Calculated properties

We ran r2SCAN on Ba$_{3}$CoO$_{5}$ (space group Pnma) and found that its average surface energy of the equilibrium crystal shape is 0.58 J m-2, its surface area fraction of the dominant form on the equilibrium crystal shape is 37 %, its flatness of the crystal's equilibrium form is 1.08, its equilibrium crystal shape (ECS) elongation is 1.074, its sphericity (Wulff construction) is 0.92 and its energy of formation of a 5 nm nanocrystal is -2.311 eV atom⁻¹. We ran r2SCAN+D4 on Nb$_{2}$IrS$_{7}$ (space group C2/m) and found that its average surface energy of the equilibrium crystal shape is 0.48 J m-2, its surface area fraction of the dominant form on the equilibrium crystal shape is 31 %, its flatness of the crystal's equilibrium form is 2.05, its equilibrium crystal shape (ECS) elongation is 1.66, its sphericity (Wulff construction) is 0.78 and its energy of formation of a 5 nm nanocrystal is -0.825 eV atom⁻¹.